DFT results

| compound | space group | case | method | remark | result |
|---|---|---|---|---|---|
| rhombohedral TiNbCN | R3m | (11-20) facet, 7.7 Å thick layer | PBE | - | mean density of states in a window of roughly ±0.2 eV centred on EF 0.431 states/eV per atom |
| trigonal CoPtNi | P3m1 | (11-20) facet, 4.0 Å thick layer | PBE | - | mean density of states in a window of roughly ±0.2 eV centred on EF 1.415 states/eV per atom; degree of spin polarisation around EF -68.45 %; largest local magnetic moment (spin contribution) 2.035 μ_B |
| V2NbTa2C5 | Immm | (001) surface, 23.0 Å film | PBEsol | - | mean density of states in a window of roughly ±0.2 eV centred on EF 0.525 states/eV per atom |
| VReSi4 | - | (100) film, about 8 Å thick ({001} on the underlying tetragonal axes) | vdW-DF-cx | - | mean density of states in a window of roughly ±0.2 eV centred on EF 0.657 states/eV per atom |
| CoNiAsI | P3m1 | sheet, 4 layers | rev-vdW-DF2 | - | mean density of states in a window of roughly ±0.2 eV centred on EF 0.883 states/eV per atom |
| Ni2TlS2 | I4/mmm | (100) surface, 7.4 Å film | PBEsol | - | mean density of states in a window of roughly ±0.2 eV centred on EF 0.975 states/eV per atom |
| tetragonal SrAg2Sn2 | I4/mmm | (100) facet, 6.9 Å thick layer | PBE | doubtful | mean density of states in a window of roughly ±0.2 eV centred on EF 0.510 states/eV per atom |
| orthorhombic ordered Hf0.25Zr0.75N | Imm2 | (100) facet, 4.7 Å thick layer | PBEsol | - | mean density of states in a window of roughly ±0.2 eV centred on EF 0.660 states/eV per atom |
| hexagonal close-packed nickel | - | (0001) facet, 4.1 Å thick layer | PBE | - | mean density of states in a window of roughly ±0.2 eV centred on EF 1.885 states/eV per atom; degree of spin polarisation around EF -80.36 %; largest local magnetic moment (spin contribution) 0.729 μ_B |
| tetragonal VAu4 | I4/m | (110) facet, 13.6 Å thick layer | PBEsol | - | mean density of states in a window of roughly ±0.2 eV centred on EF 0.962 states/eV per atom; degree of spin polarisation around EF 52.80 %; largest local magnetic moment (spin contribution) 1.921 μ_B |
| hexagonal copper monoxide | P6_3mc | (10-10) facet, 8.1 Å thick layer | LDA | - | mean density of states in a window of roughly ±0.2 eV centred on EF 1.056 states/eV per atom |
| HfTiC2 | R-3m | (11-20) surface, 4.8 Å film | PBE | - | mean density of states in a window of roughly ±0.2 eV centred on EF 0.483 states/eV per atom |
| tetragonal RhPb2 | I4/mcm | (101) facet, 4.4 Å thick layer | optB88-vdW | - | mean density of states in a window of roughly ±0.2 eV centred on EF 0.832 states/eV per atom |
| ditantalum carbide | - | (10-10)-oriented film, ~8 Å thick, outermost Ta replaced by Nb | PBEsol | - | mean density of states in a window of roughly ±0.2 eV centred on EF 0.791 states/eV per atom |
| orthorhombic TiPtSiGe | Pmn2_1 | (100) facet, 7.3 Å thick layer | LDA | - | mean density of states in a window of roughly ±0.2 eV centred on EF 0.757 states/eV per atom |
| TiTaC2 | R-3m | (11-20) surface, 4.6 Å film | PBEsol | - | mean density of states in a window of roughly ±0.2 eV centred on EF 0.526 states/eV per atom |
| rock salt hafnium(III) nitride | Fm-3m | (001) facet, 11.2 Å thick layer | PBE | - | mean density of states in a window of roughly ±0.2 eV centred on EF 0.312 states/eV per atom |
| tetragonal MoNi4 | I4/m | - | WC | - | mean density of states in a window of roughly ±0.2 eV centred on EF 1.065 states/eV per atom |
| Ag | - | (0001) film, about 14 Å thick, with In for the outermost Ag | WC | - | mean density of states in a window of roughly ±0.2 eV centred on EF 0.331 states/eV per atom |
| B2 CoFe | - | (110) facet, 5.9 Å thick layer | PBE | - | mean density of states in a window of roughly ±0.2 eV centred on EF 0.754 states/eV per atom; largest local magnetic moment (spin contribution) 2.813 μ_B |
| PdZnAl4 | I422 | (100) surface, 9.3 Å film | WC | doubtful | mean density of states in a window of roughly ±0.2 eV centred on EF 0.330 states/eV per atom |
| monoclinic molybdenum diarsenide | C2/m | (100) facet, 15.8 Å thick layer | r²SCAN | - | mean density of states in a window of roughly ±0.2 eV centred on EF 0.465 states/eV per atom |
| RbC8 | P6/mmm | (10-10) surface, 8.5 Å film | PW91 | - | mean density of states in a window of roughly ±0.2 eV centred on EF 0.467 states/eV per atom |
| orthorhombic NbPS | Immm | - | PBE | - | mean density of states in a window of roughly ±0.2 eV centred on EF 0.587 states/eV per atom |